| formula | symmetry | case | theory | remark | result | experiment |
|---|---|---|---|---|---|---|
| Cu | Fm-3m | (001) surface, 21.7 Å film | rVV10 | doubtful: it includes the strain energy of another functional's geometry | surface formation energy 1.64 J/m² | Cu (Fm-3m): mean surface energy 1.7 J/m² (approximate, solid-vapour) |
| Co3Se4 | C2/m | (001) surface, 5.3 Å film | SevenNet-0 (machine-learned potential) | - | surface formation energy 0.52 J/m² | - |
| zincblende GaP | - | - | DFT (PBEsol) | - | calculated bandgap energy 1.45 eV | band gap 2.25 eV (zincblende, indirect) |
| ordered Ge$_{0.5}$Si$_{0.5}$O$_2$ | P$\bar{4}$2$_1$m, tetragonal | Al$_\text{Ge}$, 1 in every 4 substituted | DFT-LDA | - | lattice parameter a 4.263 angstrom; lattice constant c 5.543 angstrom; average distance from the impurity site to the 6 nearest atoms 1.869 angstrom; volume change per atom -0.477 % | - |
| GeHfIn$_4$O$_{14}$Si$_2$ | Cm, monoclinic | - | DFT (PBEsol) | - | CBM effective mass 0.34 mₑ | - |
| MnFeO2 | I41/amd | (001) surface, 4.5 Å film | DFT (PBE) | - | surface formation energy 0.38 J/m² | - |
| CrLi$_2$O$_4$ | Cmcm, orthorhombic | - | PBE0 | - | calculated bandgap energy 4.55 eV | - |
| S$_4$SnTi | I$\bar{4}$, tetragonal | neutral Ti$_\text{Sn}$, 30-atom supercell, elemental reference states | DFT-LDA | - | defect formation enthalpy ΔH$_f$ -2.29 eV | - |
| LiLaGa6 | P4/mmm | - | PET-OMat-S (machine-learned potential) | - | average volume per atom 19.7 Å3/atom | - |
| NbWTe4 | Cm | - | rVV10 | - | average volume per atom 27.2 Å3/atom | - |
| ordered W$_{0.25}$Mo$_{0.75}$N | P$\bar{6}$m2, hexagonal | (11$\bar{2}$0) surface plane, film thickness 4.3 Å | DFT (PBE) | doubtful: it includes the strain energy of another functional's geometry | surface formation energy 2.40 J/m² | - |
| PbGeCSi | P3m1 | (11-20) surface, 5.7 Å film | DFT (PBEsol) | - | average nearest-neighbor distance ⟨d$_{NN}$⟩ 2.073 angstrom; vertical distance between the film's topmost and bottommost nuclei 4.678 angstrom; closest atom–atom distance 1.770 angstrom | - |
| ordered Ge$_{0.875}$Si$_{0.125}$ | Amm2, orthorhombic | neutral V$_\text{Ge}$ (site 2 of 5), in the germanium-rich limit, using a cell of 32 atoms | SevenNet-l3i5 (machine-learned potential) | - | defect formation enthalpy ΔH$_f$ 1.82 eV | - |
| Ga2SeS | - | neutral S-on-Ga antisite (next to 1 Ga and 3 Se) in a sheet, 36-atom cell | DFT (PBEsol) | - | thickness excluding van der Waals radii 5.407 angstrom; average outward displacement of the defect's nearest neighbors 0.162 angstrom; largest atomic shift in the host crystal 0.610 angstrom | - |
| Mg$_2$O$_3$Zn | P$\bar{3}$m1, trigonal | neutral V$_\text{O}$ (next to 3 Mg and 3 Zn), 24 atoms/cell | HSE06@PBE | - | calculated largest eigenvalue gap in the neighborhood of the Fermi level 2.962 eV; calculated E$_{LUMO}$ − E$_{HOMO}$ 2.962 eV | - |
| Hf$_3$S$_5$Se$_3$Zr | Pm, monoclinic | neutral V$_\text{S}$ (site 2 of 5), 24-atom supercell, elemental reference states | PBE+D3(BJ) | - | defect formation enthalpy ΔH$_f$ 4.30 eV | - |